compound & space group & system & method & remark & result & observed \\
\hline
Al$_{3}$GaInP$_{5}$ & R3m, #160 & (0001) plane strained biaxially by +3.6% & PET-MAD-S 1.6 (machine-learned potential) & - & volume 22.7 Å³ per atom & - \\
Cr$_{2}$LuYO$_{8}$ & I$\bar{4}$m2, #119 & antiferromagnetic order between adjacent (001) planes & optB86b-vdW & doubtful: it includes the strain energy of another functional's geometry & energy relative to the ferromagnetic start 34.37 meV per Cr atom & - \\
Zn$_{2}$Mg$_{2}$CsAs$_{3}$ & Pmmm, #47 & - & r2SCAN & - & energy of formation -0.64 eV per atom & - \\
B2 cobalt monosilicide & - & ε_[001] = +1.6%, uniaxial & PBEsol & - & net moment 0.24 μB per atom & - \\
Cd$_{4}$OS$_{3}$ & Pmn2$_{1}$, #31 & +3% strain along [100], no Poisson relaxation & HSE06 & - & mean distance to the nearest neighbour 2.362 Å; shortest distance from O to its first shell of neighbours 2.240 Å; longest distance from O to its first shell of neighbours 2.251 Å & - \\
Li$_{2}$C$_{2}$N$_{2}$SeS & P1, #1 & P1 ordered phase, 56% dissimilar pairs & SevenNet-0 (machine-learned potential) & - & volume 22.7 Å³ per atom & - \\
Cu$_{3}$GeTe$_{4}$ & I$\bar{4}$2m, #121 & - & PET-OMat-S (machine-learned potential) & - & volume 26.8 Å³ per atom & - \\
PuPt2 & Fd-3m & - & LDA & - & net moment 1.70 μB per atom & - \\
Bi$_{2}$Ba$_{2}$O$_{5}$ & P2$_{1}$/c, #14 & ε_[010] = +1.5%, uniaxial & SevenNet-0+D3(BJ) (machine-learned potential) & - & energy relative to the unstrained cell 0.819 meV/atom; uniaxial stress, positive in tension 0.948 GPa & - \\
U$_{4}$B$_{3}$C$_{5}$ & Pmm2, #25 & +3.6% strain along [100], no Poisson relaxation & PET-MAD-S 1.6 (machine-learned potential) & - & energy relative to the unstrained cell 12.33 meV/atom; uniaxial stress, positive in tension 9.370 GPa & - \\
TaTi$_{4}$C$_{5}$ & I4/m, #87 & 10 GPa & HSE06 & - & calculated band gap 0.00 eV & - \\
Ge2STe & R3m & - & r2SCAN & doubtful: it relaxed to a cell whose proportions differ from the given one's by over 8% & volume 24.4 Å³ per atom & - \\
Au$_{2}$Na$_{2}$Rb$_{2}$SbP & Pm, #6 & - & HSE06 & - & calculated smallest direct gap 1.363 eV; median energy of the optical transitions 3.414 eV & - \\
Al$_{4}$AgCo$_{2}$ & R$\bar{3}$m, #166 & NSP calculation & PBEsol & - & density of states within about 0.4 eV of the Fermi level 0.679 states/eV per atom; energy relative to the ferromagnetic start 18.90 meV per Co atom & - \\
lonsdaleite silicon & - & (11$\bar{2}$0) plane strained biaxially by -2.4% & r2SCAN & - & lattice constant a 3.775 Å; lattice constant c 6.190 Å; density 2.398 g/cm³; mean distance to the nearest neighbour 2.315 Å; shortest distance from Si to its first shell of neighbours 2.315 Å; longest distance from Si to its first shell of neighbours 2.337 Å & unstrained Si (Fd-3m): density 2.3 g/cm³ (298 K, rounded value); unstrained Si (Si(IV), hexagonal hP4, P63/mmc): a = 3.8, c = 6.28 Å (293 K, metastable phase) \\
CoNi$_{4}$Pt$_{5}$ & P4/mmm, #123 & - & EAM (force field) & without LO-TO splitting & top optical phonon 245 cm⁻¹ & - \\
CuCoAgW & F$\bar{4}$3m, #216 & - & MGGAC & - & mean Fermi velocity 3.346 10⁵ m/s; spin polarisation near the Fermi level -33.05 % & - \\
AsSb & P2$_{1}$/m, #11 & - & LDA (VWN) & - & density of states within about 0.2 eV of the Fermi level 0.195 states/eV per atom; mean Fermi velocity 5.998 10⁵ m/s & - \\
RhSi2 & Fm-3m & on the lattice of RhGe2 & PET-MAD-S 1.6 (machine-learned potential) & - & shear modulus (Hill average) 19.34 GPa; Young's modulus (Hill average) 54.68 GPa; elastic constant C11 117.0 GPa; elastic constant C12 99.83 GPa; elastic constant C44 33.01 GPa; Poisson's ratio (Hill average) 0.414 & - \\
As$_{10}$Te$_{3}$ & R$\bar{3}$m, #166 & 3 GPa & TM & - & calculated band gap 0.00 eV & - \\
ScIn2AlGaN5 & Cm & - & PET-OMat-S (machine-learned potential) & - & volume 13.7 Å³ per atom & - \\
BeMg3S2Se2 & R3m & -1.5% biaxial strain in the (10-10) plane & r2SCAN & - & hole mass (harmonic mean over directions) 0.661 m_e; energy relative to the unstrained cell 2.429 meV/atom; mean in-plane stress, positive in tension -0.876 GPa & - \\
KOsBr6 & R-3m & at 1 GPa & r2SCAN & - & largest spin moment on one atom 2.055 μB & - \\
Re$_{3}$Ru & P2$_{1}$/m, #11 & - & r2SCAN & - & density 18.90 g/cm³; mean distance to the nearest neighbour 2.675 Å; lattice constant a 5.472 Å; lattice constant b 2.728 Å; lattice constant c 7.766 Å; β of the conventional cell 90.12 ° & - \\